Computed values

Compound	Space group	System	Functional	Remark	Result
Al3PAs2	I-4m2	+1.2% uniaxial strain along [001]	SCAN	-	strain-induced change in total energy 0.856 meV atom⁻¹; applied uniaxial stress (σ > 0 for tension) 1.050 GPa
cubic aluminum phosphide	-	-	WC	doubtful: it includes the strain energy of another functional's geometry	ΔE relative to the WZ phase -3.48 meV atom⁻¹
ordered Sn₀.₄Ge₀.₆Te	C2/m, No. 12	-	MACE-MPA-0 (machine-learned potential)	-	volume per atom 29 Å3/atom
BiTl₃SbCl₉	P3m1, No. 156	-	GGA-PBE	-	average electron effective mass 0.97 m_e
TiZrHfSiO₈	I4̄m2, No. 119	+1.6% (001) biaxial strain	CHGNet 0.3.0 (machine-learned potential)	-	strain-induced change in total energy 5.395 meV atom⁻¹; half-trace of the in-plane stress tensor (compression negative) 4.417 GPa
Ti₂AlCuO₆	R3, No. 146	-2.25% (0001) biaxial strain	AM05+U	doubtful	harmonic average of the effective mass of holes over crystal directions 4.617 m_e
SnSi₂O₆	C2, No. 5	-	GGA-PBE	-	volume per atom 15 Å3/atom
Pt2SeTe3	C2/m	-	rev-vdW-DF2	-	formation energy from the elements -0.3 eV atom⁻¹